DFT results

formula, system, method, remark, "core-level Ir 4f7/2 binding energy (from the Fermi level, calibrated to one measured line) [eV]", core-level Ir 4f7/2 binding-energy shift (relative to the substrate's own line) [eV], initial-state part of the Ir 4f7/2 shift (relative to the substrate's own line) [eV], final-state (screening) part of the Ir 4f7/2 shift (relative to the substrate's own line) [eV]
bare Ir(111), "surface Ir atom (bonded to 9 Ir, and to N of the adsorbate; 0.2 Å above the adsorbate-free surface's top heavy atom; one of 2 alike) beside intact adsorbed HfCp(NMe2)3, coverage 0.98 per nm²", r2SCAN ΔSCF on r2SCAN+rVV10 geometries, "its lab check passed, but had no case like this; partly dissociated, with a bond stretched by over 18%", 60.67, -0.13, -0.24, 0.11